Calculated properties

With RPA+ on HSE06's orbitals, we obtain for diffusion of the Zr_Ga-V_Ga complex in gallium arsenide (GaAs) (zinc-blende, q=-2) (remark: this method missed its lab check) a migration barrier in all three dimensions of 2.13 eV.

With DFT-HSE06, we obtain for the La vacancy (V_La) in rhombohedral lanthanum gallate a (+1/-3) defect level above the top of the valence band of 1.12 eV and a (+1/-3) defect level below the bottom of the conduction band of 4.35 eV.